LaAl$_{x}$Y$_{1-x}$O$_{3}$ (x = 0.5)/La$_{0.5}$Bi$_{0.5}$Ga$_{0.75}$In$_{0.25}$O$_{3}$ heterostructure, strained to KTaO$_{3}$ (001) / a dielectric-dependent hybrid + SOC (remark: this method failed a lab check: barrier for electrons) / CBO (La$_{0.5}$Bi$_{0.5}$Ga$_{0.75}$In$_{0.25}$O$_{3}$ − LaAl$_{0.5}$Y$_{0.5}$O$_{3}$): -2.197 eV
CdS/In$_{x}$Al$_{1-x}$As (x = 0.25) heterostructure, strained to InP (110) / HSE06 + SOC (remark: this method failed a lab check: barrier for electrons) / CBO (In$_{0.25}$Al$_{0.75}$As − CdS): 0.848 eV
ZnSe/GaAs0.875P0.125 on GaAs0.875P0.125(110) / HSE06 + SOC (remark: this method failed a lab check: barrier for electrons) / CBO (GaAs$_{0.875}$P$_{0.125}$ − ZnSe): 0.012 eV
Ge/Al0.6875Ga0.3125As on GaAs(110) / HSE06 + SOC (remark: this method failed a lab check: barrier for electrons) / CBO (Al$_{0.6875}$Ga$_{0.3125}$As − Ge): 0.195 eV
AlAs0.125P0.875/GaAs0.4375P0.5625 on GaAs0.375P0.625(001) / HSE06 + SOC / CBO (GaAs$_{0.4375}$P$_{0.5625}$ − AlAs$_{0.125}$P$_{0.875}$): 0.659 eV / VBO (AlAs$_{0.125}$P$_{0.875}$ − GaAs$_{0.4375}$P$_{0.5625}$): -0.763 eV / calculated E$_{g}$(AlAs$_{0.125}$P$_{0.875}$): 2.123 eV / calculated E$_{g}$(GaAs$_{0.4375}$P$_{0.5625}$): 2.020 eV
GaSb/In$_{0.5}$Ga$_{0.5}$As$_{0.25}$Sb$_{0.75}$ heterostructure, strained to GaSb (001) / HSE06 + SOC / CBO (In$_{0.5}$Ga$_{0.5}$As$_{0.25}$Sb$_{0.75}$ − GaSb): -0.372 eV / VBO (GaSb − In$_{0.5}$Ga$_{0.5}$As$_{0.25}$Sb$_{0.75}$): 0.013 eV / calculated E$_{g}$(GaSb): 0.589 eV / calculated E$_{g}$(In$_{0.5}$Ga$_{0.5}$As$_{0.25}$Sb$_{0.75}$): 0.230 eV
β-AlIn$_{x}$Ga$_{1-x}$O$_{3}$ (x = 0.25)/β-(Al$_{x}$Ga$_{1-x}$)$_{2}$O$_{3}$ (x = 0.125) heterostructure, strained to β-Ga$_{2}$O$_{3}$ (001) / a dielectric-dependent hybrid + SOC / CBO (β-Al$_{0.25}$Ga$_{1.75}$O$_{3}$ − β-AlIn$_{0.25}$Ga$_{0.75}$O$_{3}$): -0.362 eV / calculated E$_{g}$(β-AlIn$_{0.25}$Ga$_{0.75}$O$_{3}$): 5.706 eV / calculated E$_{g}$(β-Al$_{0.25}$Ga$_{1.75}$O$_{3}$): 5.231 eV
In$_{x}$Ga$_{1-x}$P (x = 0.9375)/In$_{x}$Ga$_{1-x}$As (x = 0.125) heterostructure, strained to InP (001) / HSE06 + SOC / CBO (In$_{0.125}$Ga$_{0.875}$As − In$_{0.9375}$Ga$_{0.0625}$P): -0.194 eV / VBO (In$_{0.9375}$Ga$_{0.0625}$P − In$_{0.125}$Ga$_{0.875}$As): -0.555 eV / calculated E$_{g}$(In$_{0.9375}$Ga$_{0.0625}$P): 1.365 eV / calculated E$_{g}$(In$_{0.125}$Ga$_{0.875}$As): 0.616 eV
In0.3125Ga0.6875As/In0.8125Ga0.1875P on In0.8125Ga0.1875P(110) / HSE06 + SOC / CBO (In$_{0.8125}$Ga$_{0.1875}$P − In$_{0.3125}$Ga$_{0.6875}$As): 0.286 eV / VBO (In$_{0.3125}$Ga$_{0.6875}$As − In$_{0.8125}$Ga$_{0.1875}$P): 0.474 eV / calculated E$_{g}$(In$_{0.3125}$Ga$_{0.6875}$As): 0.764 eV / calculated E$_{g}$(In$_{0.8125}$Ga$_{0.1875}$P): 1.524 eV
GaN/In$_{x}$Ga$_{1-x}$N (x = 0.125) heterostructure, strained to In$_{0.125}$Ga$_{0.875}$N (0001) / HSE06 + SOC / CBO (In$_{0.125}$Ga$_{0.875}$N − GaN): -0.291 eV / calculated E$_{g}$(GaN): 3.040 eV / calculated E$_{g}$(In$_{0.125}$Ga$_{0.875}$N): 2.689 eV
In0.0625Ga0.9375As0.8125Sb0.1875/AlAs0.8125Sb0.1875 on AlAs0.8125Sb0.1875(110) / HSE06 + SOC / CBO (AlAs$_{0.8125}$Sb$_{0.1875}$ − In$_{0.0625}$Ga$_{0.9375}$As$_{0.8125}$Sb$_{0.1875}$): 0.314 eV / VBO (In$_{0.0625}$Ga$_{0.9375}$As$_{0.8125}$Sb$_{0.1875}$ − AlAs$_{0.8125}$Sb$_{0.1875}$): 0.507 eV / calculated E$_{g}$(In$_{0.0625}$Ga$_{0.9375}$As$_{0.8125}$Sb$_{0.1875}$): 0.830 eV / calculated E$_{g}$(AlAs$_{0.8125}$Sb$_{0.1875}$): 1.651 eV
Hg0.125Zn0.875Se/ZnS0.3125Se0.6875 on ZnSe(110) / HSE06 + SOC / CBO (ZnS$_{0.3125}$Se$_{0.6875}$ − Hg$_{0.125}$Zn$_{0.875}$Se): 0.241 eV / VBO (Hg$_{0.125}$Zn$_{0.875}$Se − ZnS$_{0.3125}$Se$_{0.6875}$): 0.296 eV / calculated E$_{g}$(Hg$_{0.125}$Zn$_{0.875}$Se): 1.851 eV / calculated E$_{g}$(ZnS$_{0.3125}$Se$_{0.6875}$): 2.388 eV